First-principles data

According to DFT (PBEsol), tetragonal BaSr2Zr3O9 (P4/mmm) has an electron effective mass m* of 0.48 mₑ.